Si7Se12S2 in I-4 by DFT-r2SCAN -> rigidity modulus 3 GPa, Young modulus 7 GPa
Ti2NbB6 in P6/mmm, #191 by phonons alone in r2SCAN, at 300 K -> electron MFP at 300 K from r²SCAN 18.7 nm
Zn4Sn3O10 in C2/m, #12 by DFT-r2SCAN -> r2SCAN high-frequency relative permittivity 4.18
CaRhIr in P4122, #91, (100)-oriented surface by DFT-r2SCAN -> surface energy per unit area 1.7 J/m²
Ag2ZnTiSe4 in I-42m, #121, (001)-oriented surface by DFT-r2SCAN (remark: may be polar) -> surface energy per unit area 1.0 J/m²
Rb2Sn2O3 in I213, (100) surface by DFT-r2SCAN -> VBM depth below vacuum 1.8 eV
IrSiSe in P21/c, #14, (100)-oriented surface by DFT-r2SCAN -> VBM depth below vacuum 5.6 eV
KNaCu6S4 in R-3m by r2SCAN+rVV10 (remark: without LO-TO splitting) -> highest-frequency Γ mode without LO–TO splitting 447 cm⁻¹
yttrium metaborate (YB3O6) in Pbcn, #60 by DFT-HSE06 -> formation energy -2.9 eV per atom
TiV2B6 in Cmmm, #65 by DFT-PBEsol -> B_0 288 GPa
ZnGaAlSiAs4 in I-4, #82 by HSEsol -> calculated smallest direct band-gap energy E_g,dir 1.81 eV, calculated band gap with SOC 1.72 eV, crystallographic density D_x 4.67 g/cc, energy above the convex hull of competing phases 4 meV/atom
CaCuTiNbO6 in R3, #146 by HSE06, of the electrons alone, at long wavelengths -> refractive index anisotropy (Δn) 0.122, optical refractive index 2.287
orthorhombic zinc germanium nitride, temperature: 300 by DFT-r2SCAN -> lattice thermal conductivity along the most conductive direction at 300 K (BTE, r2SCAN) 65.15 W m⁻¹ K⁻¹, direction-averaged phonon thermal conductivity of the isotopically pure crystal at 300 K from the Boltzmann transport equation with r2SCAN 68.05 W m⁻¹ K⁻¹, four-phonon scattering fraction for heat-carrying modes at 300 K from the Boltzmann transport equation with r2SCAN 3.6 %, thermal-conductivity-weighted median phonon mean free path at 300 K from r2SCAN BTE calculations 453.2 nm, lattice thermal conductivity along the a axis at 300 K from the Boltzmann transport equation with r2SCAN 60.92 W m⁻¹ K⁻¹, BTE-calculated b-direction phonon thermal conductivity κ_ph at 300 K in r2SCAN 62.96 W m⁻¹ K⁻¹
hexagonal SrNiO3 in P63/mmc, temperature: 600, bands: hse06, doping: 21 by Boltzmann transport at a constant relaxation time (r2SCAN's bands fitted to HSE06's, with spin-orbit coupling) -> p-type Seebeck coefficient S (CRTA, p = 10²¹ cm⁻³, T = 600 K) 238 μV/K, hole conductivity effective mass at p = 10²¹ cm⁻³ and 600 K 3.13 m0, complexity factor N_v*K* for p-type doping of 10²¹ carriers/cm³ at 600 K 3.1, maximum p-type power factor at 600 K (τ = 10 fs) 50.9 μW/(cm K²), best-axis power factor S²σ at optimal hole doping at 600 K for a relaxation time of 10 fs 66.5 μW/(cm K²), p-type PF_best/PF_worst at 600 K and the optimal doping for the best axis 3.4
La2IrO6 in P21/c, #14 by Boltzmann equation in r2SCAN (remark: without scattering by spins) -> κ_L,max/κ_L,min at 300 K (r2SCAN, BTE) 1.30, lowest directional κ_L at 300 K (r2SCAN, phonon BTE) 2.77 W m⁻¹ K⁻¹, lattice thermal conductivity (κ_xx + κ_yy + κ_zz)/3 at 300 K (r2SCAN, BTE) 3.08 W m⁻¹ K⁻¹, isotropically averaged lattice contribution to the thermal conductivity for a crystallite size of 50 nm at 300 K (DFT, r2SCAN) 1.8 W m⁻¹ K⁻¹
AuIn3Te5 in R3 by DFT-HSE06 -> calculated smallest direct band-gap energy E_g,dir 1.36 eV, calculated band gap with SOC 1.16 eV